Simulation summary

crystal; case; method; remark; stable defect charge at E_F − E_V = 0, with E_V that of a-Si3N4 [e]; q at E_F = E_CBM of amorphous Si3N4 [e]
nitrogen vacancy near the a-Al2O3/a-Si3N4 interface; distance to interface 2 = 3.1 Å, in a-Si3N4, Si coordination number 3; TASK; "one site in one model; shallow levels aren't counted"; 1; -1